Computed values

PBEsol ΔSCF on HSE06 geometries run on ZrO₂ on Al₂O₃ (both amorphous), Al atom (bonded to 4 O at 1.77 to 1.87 Å and 1 Al at 2.80 Å; 1.9 Å from the defect's centre; 3.8 Å into the amorphous Al2O3 from the interface) at an O vacancy (charge 0; 4.2 Å into the amorphous Al2O3 from the interface) in a stack (remark: atoms' shifts narrowly missed their lab check; one small model of the interface; the frozen core made Al's shifts 12% off in test molecules) finished: ΔBE (Al 2p, same atom, with defect minus without) = -0.16 eV, initial-state component of the Al 2p CLS vs. the same atom in the defect-free cell = 0.19 eV, final-state (screening) contribution to the Al 2p binding energy shift relative to the same atom in the defect-free structure = -0.35 eV
PBEsol ΔSCF on HSE06 geometries run on amorphous Al₂O₃ on the (2̄01) surface of β-Ga₂O₃, Al atom (bonded to 5 O at 1.77 to 1.91 Å; 1.7 Å from the defect's centre; 4.1 Å into the amorphous Al2O3 from the interface) at an O vacancy (charge +2; 2.6 Å into the amorphous Al2O3 from the interface) in a stack (remark: atoms' shifts narrowly missed their lab check; one small model of the interface; the glass has partly ordered; includes a wider rearrangement of the stack; the frozen core made Al's shifts 12% off in test molecules) finished: ΔBE (Al 2p, same atom, with defect minus without) = 1.09 eV, initial-state component of the Al 2p CLS vs. the same atom in the defect-free cell = 1.06 eV, final-state (screening) contribution to the Al 2p binding energy shift relative to the same atom in the defect-free structure = 0.03 eV
PBEsol ΔSCF on HSE06 geometries run on amorphous Al2O3 on amorphous InGaZnO4, Al atom (bonded to 4 O at 1.74 to 2.15 Å and 1 S at 2.35 Å; bonded to the added S; 3.3 Å into the amorphous Al2O3 from the interface) at an O vacancy with added S (charge +2; 5.6 Å into the amorphous Al2O3 from the interface) in a stack (remark: atoms' shifts narrowly missed their lab check; one small model of the interface; includes a wider rearrangement of the stack; the frozen core made Al's shifts 12% off in test molecules) finished: ΔBE (Al 2p, same atom, with defect minus without) = 0.62 eV, initial-state component of the Al 2p CLS vs. the same atom in the defect-free cell = 0.91 eV, final-state (screening) contribution to the Al 2p binding energy shift relative to the same atom in the defect-free structure = -0.29 eV
r2SCAN ΔSCF on HSE06 geometries run on Al₂O₃ on SiO₂ (both amorphous), Al atom (bonded to 4 O at 1.75 to 1.94 Å and 1 Al at 2.67 Å; 2.7 Å from the defect's centre; 5.3 Å into the amorphous Al2O3 from the interface) at an O vacancy (charge -2; 5.2 Å into the amorphous Al2O3 from the interface) in a stack (remark: atoms' shifts narrowly missed their lab check; one small model of the interface; the frozen core made Al's shifts 12% off in test molecules) finished: ΔBE (Al 2p, same atom, with defect minus without) = -2.16 eV
HSE06 ΔSCF run on SiO2 on the polar faces of Al0.25Ga0.75N, Al atom (bonded to 4 N at 1.89 to 1.92 Å; 5.6 Å from the defect's centre; 3.9 Å into the Al0.25Ga0.75N from the interface at the N face (000-1) of Al0.25Ga0.75N) at interstitial H (charge +1; 5.1 Å into the Al0.25Ga0.75N from the interface at the N face (000-1) of Al0.25Ga0.75N) in a stack (remark: atoms' shifts narrowly missed their lab check; one small model of the interface; the frozen core made Al's shifts 12% off in test molecules; not converged with the cell's size) finished: Al 2p binding energy minus its average over interior sites of the Al₀.₂₅Ga₀.₇₅N without the defect = 0.16 eV
HSE06 ΔSCF run on Al2O3 on Ge(001), Al atom (bonded to 5 O at 1.79 to 1.98 Å; 3.4 Å from the defect's centre; 2.9 Å into the amorphous Al2O3 from the interface) at a Ge dangling bond (backed by three Ge) (charge +1; 0.3 Å into the Ge from the interface) in a stack (remark: atoms' shifts narrowly missed their lab check; one small model of the interface; includes a wider rearrangement of the stack; the frozen core made Al's shifts 12% off in test molecules) finished: ΔBE (Al 2p, same atom, with defect minus without) = 1.11 eV
PBEsol ΔSCF on r2SCAN geometries run on C [Fd-3m], Al on C's site next to Be on C's site, charge -1, atom: Al with 6 C at 1.86 to 2.25 Å and 1 Be at 1.96 Å, part of the defect (remark: such values missed their lab check, which had only other elements; one k-point can split like atoms by about 0.3 eV) finished: Al 2p core-level shift with respect to Al_C in the -1 charge state = 1.25 eV
HSE06 ΔSCF run on Al₂O₃/Si(001), Al atom (bonded to 5 O at 1.75 to 1.98 Å; 2.5 Å from the defect's centre; 2.0 Å into the amorphous Al2O3 from the interface) at an O vacancy with added 2 H (charge +2; 1.0 Å into the amorphous Al2O3 from the interface) in a stack (remark: atoms' shifts narrowly missed their lab check; one small model of the interface; includes a wider rearrangement of the stack; the passivant doesn't stay bonded at the defect; the frozen core made Al's shifts 12% off in test molecules) finished: Al 2p binding energy shift relative to the average inside the defect-free amorphous Al₂O₃ = 0.19 eV